Calculated properties

Within DFT-r2SCAN, polar orthorhombic HfO$_{2}$ (space group 29) with cation-site Ba at 3.12% and compensating O vacancies on 1.56% of the O sublattice ((111) film, +1% biaxial strain, one Hf$_{31}$BaO$_{63}$ SQS, lowest-barrier unconstrained switching path found, 32 f.u.) (remark: not checked against measurements) is found to have a ΔE$_{sw}$ (switching barrier) of 57.8 meV per formula unit. Within DFT-r2SCAN, the ferroelectric orthorhombic phase of HfO$_{2}$ with 75% Zr on cation sites, the dopants filling neighbouring cation layers perpendicular to [100] one after another (stress-free Zr$_{24}$Hf$_{8}$O$_{64}$ supercell, uniform ferroelectric switching through the tetragonal phase) (remark: not checked against measurements) is found to have a ΔE$_{sw}$ (switching barrier) of 50.1 meV per formula unit, an E$_{reversed}$ − E$_{initial}$ (dopants fixed in place) of 0.0 meV per formula unit and a switched charge density along c divided by two (P$_{s}$) of 52.0 μC cm⁻². polar orthorhombic HfO$_{2}$ (space group 29) with cation-site Al at 6.25% and compensating O vacancies on 1.56% of the O sublattice ((111)-oriented film at -1% epitaxial strain, biaxial, one Hf$_{30}$Al$_{2}$O$_{63}$ special quasirandom structure, uniform switching in which polar layers become spacers and vice versa) was studied in r2SCAN+rVV10 (remark: not checked against measurements; another path to the same state is lower), where its ΔE$_{sw}$ (switching barrier) equals 55.1 meV per formula unit. Within HSE06 on r2SCAN+rVV10 geometries, wurtzite-structure GaN containing 12.5 at.% calcium and 12.5 at.% zirconium relative to total cations (0 GPa, one Ga$_{36}$Ca$_{6}$Zr$_{6}$N$_{48}$ quasirandom supercell, lowest of the unconstrained ferroelectric switching paths found, 48 formula units) (remark: not checked against measurements) is found to have a ΔE$_{sw}$ (switching barrier) of 69.7 meV per formula unit. Within HSE06 on r2SCAN+rVV10 geometries, polar orthorhombic Hf$_{0.5}$Zr$_{0.5}$O$_{2}$ (space group 29) with cation-site Ga at 6.25% and compensating O vacancies on 1.56% of the O sublattice (fully relaxed, one Hf$_{15}$Zr$_{15}$Ga$_{2}$O$_{63}$ SQS, uniform switching through the tetragonal P4_2/nmc structure) (remark: not checked against measurements; the tetragonal structure is distorted) is found to have a ΔE$_{sw}$ (switching barrier) of 40.8 meV per formula unit. polar orthorhombic (Pca21) ZrO2 with Si on 6.25% of the cation sites and uncompensated vacancies on 1.56% of the O sites (stress-free, one quasi-random Zr30Si2O63 cell, uniform polarization reversal with oxygen crossing the cation planes, through Pbcm) was studied in DFT-PBEsol (remark: not checked against measurements), where its ΔE$_{sw}$ (switching barrier) equals 149.2 meV per formula unit, its E$_{reversed}$ − E$_{initial}$ (dopants fixed in place) equals 19.1 meV per formula unit and its switched charge density along c divided by two (P$_{s}$) equals 75.6 μC cm⁻². polar orthorhombic ZrO$_{2}$ (space group 29) with a cation-site Ce fraction of 6.25% ((001) film, 0% biaxial strain, one Zr$_{30}$Ce$_{2}$O$_{64}$ SQS, lowest-barrier unconstrained switching path found, 32 f.u.) was studied in DFT (LDA) (remark: not checked against measurements), where its ΔE$_{sw}$ (switching barrier) equals 27.6 meV per formula unit. polar orthorhombic Hf$_{0.5}$Zr$_{0.5}$O$_{2}$ (space group 29) with a cation-site Ti fraction of 6.25% ((001) film, -1% biaxial strain, one Hf$_{15}$Zr$_{15}$Ti$_{2}$O$_{64}$ SQS, lowest-barrier unconstrained switching path found, 32 f.u.) was studied in DFT (LDA) (remark: not checked against measurements; the path passes a structure below both polar states), where its ΔE$_{sw}$ (switching barrier) equals 32.6 meV per formula unit. Within DFT (LDA), wurtzite AlN with B on 16.7% of the cation sites ((0001) film at -2% biaxial strain, one quasi-random Al40B8N48 cell, lowest unconstrained path found for polarization reversal in 48 formula units) (remark: not checked against measurements) is found to have a ΔE$_{sw}$ (switching barrier) of 88.7 meV per formula unit. Within HSE06 on r2SCAN+rVV10 geometries, wz-AlN with a cation-site Sc concentration of 41.7% ((0001) film, +1% biaxial strain, one Al$_{28}$Sc$_{20}$N$_{48}$ SQS, lowest-barrier unconstrained switching path found, 48 f.u.) (remark: not checked against measurements) is found to have a ΔE$_{sw}$ (switching barrier) of 43.3 meV per formula unit. Within DFT-PBEsol, polar orthorhombic HfO$_{2}$ (space group 29) with cation-site Ba at 3.12% and compensating O vacancies on 1.56% of the O sublattice (0 GPa, one Hf$_{31}$BaO$_{63}$ quasirandom supercell, lowest of the unconstrained ferroelectric switching paths found, 32 formula units) (remark: not checked against measurements) is found to have a ΔE$_{sw}$ (switching barrier) of 54.2 meV per formula unit. Within DFT-r2SCAN, polar orthorhombic HfO$_{2}$ (space group 29) with cation-site In at 12.5% and compensating O vacancies on 3.12% of the O sublattice (cell relaxed to zero stress, single Hf$_{28}$In$_{4}$O$_{62}$ SQS, all units switched together through Pbcm, oxygen penetrating the cation planes) (remark: not checked against measurements) is found to have a ΔE$_{sw}$ (switching barrier) of 166.5 meV per formula unit, an E$_{reversed}$ − E$_{initial}$ (dopants fixed in place) of 7.3 meV per formula unit and a switched charge density along c divided by two (P$_{s}$) of 70.1 μC cm⁻².